Calculated properties

[r2SCAN meta-GGA] Cs2PbHgCl6 (I4/mmm): atomic volume = 33.1 Å³ per atom
[DFT-LDA] Ca₈Pd intermetallic (Fm3̄m, #225): atomic volume = 35.0 Å³ per atom
[r2SCAN meta-GGA] TaTiSi (P-62m): atomic volume = 15.7 Å³ per atom
[r2SCAN+D3(BJ)] MnO₃Cl (Cmc2₁, #36), under an applied pressure of 4 GPa: atomic volume = 14.2 Å³ per atom